Computed values

When V_O near the a-SiO$_{2}$/β-Ga$_{2}$O$_{3}$(-201) interface (2-coordinated site (all Si) in amorphous SiO$_{2}$, 4.2 Å away from interface 2) is calculated with HSE06 (remark: one site in one model; this method missed its lab check), the effective correlation energy U (charge +1) is 0.20 eV.
When a Ga atom (neighbours O at 1.84, 1.89, 1.92 and 2.01 Å; H at 1.71 Å; nearest metal Ga at 2.90 Å; 1.71 Å from the defect) at interstitial H (charge -1; as H on metal; nearest metals Ga at 1.7 Å, Ga at 2.0 Å, In at 3.1 Å, In at 3.1 Å and In at 3.3 Å) in non-crystalline In-Ga oxide of metal composition In:Ga = 1:1 is calculated with r2SCAN (remark: not checked against measurements; a learned potential made the glass; usually not the lowest form at this charge; without the cell's charged background, about 0.2 eV higher per unit of positive charge; with the core hole its sign may differ), the initial-state Ga 1s binding-energy shift (relative to its element's mean in the defect-free film) is -0.20 eV and the initial-state Ga 1s binding-energy shift (relative to the same atom without the defect) is -0.38 eV.
We ran transition-state theory on r²SCAN+rVV10 on a single adsorbed silver atom on (110)-oriented molybdenum strained 3% in biaxial tension (remark: not checked against measurements) and found that its rate per path of hopping in the easiest direction (25 °C) is 3.4e+08 s⁻¹, its rate per path of hopping in the easiest direction (100 °C) is 1.5e+09 s⁻¹, its rate per path of hopping in the easiest direction (250 °C) is 8.4e+09 s⁻¹ and its rate per path of hopping in the easiest direction (400 °C) is 2.2e+10 s⁻¹.
When a freestanding 1.2 nm (10-10) film of niobium disilicide (space group P6$_{2}$22) ([0001] transport at 300 K, 17-atomic-layer slab with two Si-terminated surfaces, each cleaved 0.66 Å above the underlying Si layer) is calculated with RPBE on rescaled r²SCAN geometries (remark: not checked against measurements), the ballistic conductance per width (Fermi level shifted by -0.2 eV) is 3.40 G₀/nm, the ballistic conductance per width (Fermi level shifted by -0.1 eV) is 4.11 G₀/nm, the ballistic conductance per width (Fermi level shifted by +0.1 eV) is 4.86 G₀/nm and the ballistic conductance per width (Fermi level shifted by +0.2 eV) is 3.37 G₀/nm.